{"formula": "bare W(100)", "case": "one impact of a neutral 15 eV He atom, incident along the normal, on a line that passes 0.77 Å from W at the top and 1.23 Å from W 1.5 Å below the top, slab at 0 K, depths below the host's highest atom, negative above it", "xc": "r²SCAN molecular dynamics", "remark": "one trajectory, not a mean", "nearest-neighbor distance d_NN of the projectile at 0.5 fs [Å]": 3.51, "nearest-neighbor distance d_NN of the projectile at 2.9 fs [Å]": 2.88, "nearest-neighbor distance d_NN of the projectile at 5.3 fs [Å]": 2.26, "nearest-neighbor distance d_NN of the projectile at 7.8 fs [Å]": 1.66, "nearest-neighbor distance d_NN of the projectile at 11.1 fs [Å]": 1.19, "nearest-neighbor distance d_NN of the projectile at 14.1 fs [Å]": 1.63}
{"formula": "gas-phase dissociative electron attachment e⁻ + EtCHO → CH3CH2CO⁻ + H", "case": "parent molecule: propanal", "xc": "PBE0-D3(BJ)//ωB97X-D3(BJ)", "remark": "not checked against measurements", "thermochemical reaction threshold ΔE(0 K) [eV]": 3.41}
{"formula": "amorphous In-Ga-Zn oxide (In:Ga:Zn = 2:2:1)", "case": "O atom (bonded to 1 In and 3 Ga; 3.90 Å from the defect) at interstitial H (charge -1; as a hydroxyl; nearest metals Zn at 2.5 Å, In at 2.7 Å, In at 2.8 Å, Ga at 2.9 Å and Zn at 2.9 Å)", "xc": "r²SCAN", "remark": "such values missed their lab check; a learned potential made the glass; it may ionize in a larger cell; metals trap two of the electrons, and in HSE06 such forms are almost never as stable as charge +1; includes a lasting rearrangement of the glass", "NQCC C_Q for ¹⁷O [MHz]": 2.21, "asymmetry parameter of the nuclear quadrupole interaction": 0.42}
{"formula": "aqueous Si–F bond breaking by H2O with NH3 as promoter in Si(SiH3)3–F (cluster model for Si following halogen-based etching)", "case": "3 further explicit waters, etchant at 1 mol/L, associative path", "xc": "r²SCAN-D4/SMD//B3LYP-D4", "remark": "this method missed its lab check", "Gibbs free energy of activation ΔG‡ at 25 °C for the greatest climb from the reactants or any previously reached minimum [kJ/mol]": 29.3, "per-bond log10 TST rate (rate in s⁻¹) for 1 M etchant at T = 25 °C": 7.7}